Calculated properties

## CsLaTe₂ in R3m
MACE-MPA-0 (machine-learned potential) results
mean atomic volume: 44.6 Å^3/atom

## Mg₂CdTi₃Ru₃Ir₃ in Imm2
HSE06 hybrid DFT results
mean atomic volume: 14.7 Å^3/atom